Compound, Symmetry, System, Method, Remark, Average outward displacement of the defect's nearest neighbors [Å], Maximum host-atom displacement [Å]
Pt4S2Se3Te3, P1, "neutral Te-on-Pt antisite (next to 2 S and 4 Te), 24-atom cell", r2SCAN+D3(BJ), -, 0.225, 0.299
VMnCo4Ga2, "R-3m, rhombohedral", "neutral Vac_Ga center, simulation box of 32 atoms", r²SCAN, doubtful, -0.062, 0.078
Al2GaB3N6, "P31m, trigonal", "neutral Ga_Al center, simulation box of 36 atoms", r²SCAN, -, 0.043, 0.058
Cu3Si2, "R-3m, rhombohedral", "neutral Si_Cu center (next to 6 Cu and 6 Si), simulation box of 35 atoms", r²SCAN, -, 0.043, 0.075
Co13Ni3, "Amm2, orthorhombic", "neutral V_Co center (site 4 of 7), simulation box of 32 atoms", r²SCAN, -, -0.033, 0.050
Sr2MgAu3Al4, P-4m2, "neutral Au vacancy (4-fold site), 30-atom cell", r²SCAN, -, 0.212, 0.238
Zr3Pd4Sb4, P1, "neutral Pd vacancy (site 3 of 4), 33-atom cell", r²SCAN, -, -0.043, 0.192
PtZn3, "C2/m, monoclinic", "neutral V_Zn center (site 2 of 3), simulation box of 32 atoms", r²SCAN, -, -0.049, 0.135
ZrTiAs2Te2, "Imm2, orthorhombic", "neutral Zr_Ti center, simulation box of 30 atoms", r²SCAN, -, 0.055, 0.078
Pb7S6Se, R-3, "neutral S vacancy, 28-atom cell", r²SCAN, -, -0.036, 0.101
Y2MnNi4P3, P-4m2, "neutral P vacancy (4-fold site), 40-atom cell", r²SCAN, -, 0.274, 0.279
YAgPd6O8, Pm-3, "neutral Pd vacancy, 32-atom cell", r²SCAN, -, 0.097, 0.229
CaRh2Al2, "P4/nmm, tetragonal", "neutral V_Al center (5-fold site), simulation box of 30 atoms", r²SCAN, -, -0.215, 0.323
KBiSSe, "R3m, rhombohedral", "neutral S_Se center, simulation box of 28 atoms", HSE, -, -0.051, 0.065
In12GaSn3, "P4/mmm, tetragonal", "neutral Sn_In center (site 5 of 5), simulation box of 32 atoms", r²SCAN, -, 0.001, 0.085
CuZnF5, "C2/c, monoclinic", "neutral V_F center (site 1 of 3), simulation box of 28 atoms", r²SCAN, not the ground state, -0.027, 0.385